formula; space group; system; method; remark; result
In5P3Sb2; Cm, no. 8; neutral antimony vacancy (site 2 of 2), 30-atom cell; PW91; -; theoretical HOMO-LUMO gap 0.000 eV
CdI2-type hafnium diselenide; -; substitutional bismuth impurity at the selenium site, 1 in 18; r²SCAN; -; theoretical HOMO-LUMO gap 0.000 eV
Mo4STe7; P3m1, no. 156; -; DFT-LDA; -; theoretical HOMO-LUMO gap 0.000 eV
Cd2ZnS3; P3m1, no. 156; substitutional antimony impurity at the sulfur site (next to 4 Cd), 1 in 12; r²SCANh; -; theoretical HOMO-LUMO gap 0.000 eV
Zn2HgSeTe2; P3m1, no. 156; neutral copper interstitial, 24-atom cell; PBE+D3; -; theoretical HOMO-LUMO gap 0.000 eV
InAlN2; P3m1; neutral In interstitial, 36-atom cell; DFT-LDA; -; theoretical HOMO-LUMO gap 0.000 eV
HfPtSi; Pnma; Ag substituting for Pt, 12.5% Ag; GGA-PBE; -; theoretical HOMO-LUMO gap 0.000 eV
In2Al3Sb2As3; Cm, no. 8; substitutional tellurium impurity at the antimony site (next to 1 Al and 3 In), 1 in 6; PBEsol+D3(BJ); -; theoretical HOMO-LUMO gap 0.000 eV
Mg2Zn4S3Te3; P3m1, no. 156; substitutional antimony impurity at the sulfur site (site 2 of 3), 1 in 9; PBE0; -; theoretical HOMO-LUMO gap 0.000 eV
Sn2GeSi; R3m, no. 160; neutral germanium vacancy, 28-atom cell; GGA-PBEsol; -; theoretical HOMO-LUMO gap 0.000 eV
Sn3SeTe2; P-3m1, no. 164; neutral selenium self-interstitial, 24-atom cell; HSE; doubtful: the k-points may have missed a band edge, or a crossing of bands; theoretical HOMO-LUMO gap 0.105 eV
SnSi3; R3m, no. 160; -; WC; -; "theoretical HOMO-LUMO gap 0.104 eV; theoretical largest eigenvalue gap in the neighborhood of the Fermi level 0.220 eV"
C; -; Si substituting for C in a sheet, 5.56% Si; GFN1-xTB (tight binding); -; theoretical HOMO-LUMO gap 0.037 eV
zinc-blende gallium arsenide; -; neutral arsenic self-interstitial, 32-atom cell; RPBE; -; theoretical HOMO-LUMO gap 0.000 eV
InGa4Al2Sb7; Cm, no. 8; -; WC; -; theoretical HOMO-LUMO gap 0.000 eV
In2GaAl2Sb5; Cm, no. 8; neutral indium-on-antimony antisite (next to 3 Al and 1 In), 30-atom cell; GGA-PBE; -; theoretical HOMO-LUMO gap 0.000 eV